| Crystal | System | Functional | Remark | +3/+2 CTL referenced to the VBM of amorphous InGa3Zn2O8 [eV] | +2/+1 CTL referenced to the VBM of amorphous InGa3Zn2O8 [eV] |
|---|---|---|---|---|---|
| V_O with added N near the a-HfO2/a-InGa3Zn2O8 interface | 2.5 angstroms inside the InGa3Zn2O8 (amorphous) from interface 1 | DFT (r2SCAN) | one site in one model; a metastable level in HSE06; the glass itself may hold the carrier; includes a wider rearrangement of the stack; the same calculation in HSE06 missed its lab check | 1.41 | 1.14 |